Compound; Symmetry; System; Functional; Binding energy of one added C atom [eV]; Volume that one added C atom takes up [Å³]; Change of the cell's net moment with one C atom added [μB]
Ni31Si12; P321; interstitial C; DFT-r2SCAN; -1.67; 7.9; 0.00
Ni4GaGe3; #11; C_i; DFT-r2SCAN; -2.80; 8.9; 0.00
dinickel silicide (Ni2Si); #189; C_i; DFT-r2SCAN; -2.86; 7.9; 0.00
ordered Ni2Ge0.5Si0.5; #31; C_i; DFT-r2SCAN; -2.71; 8.0; 0.00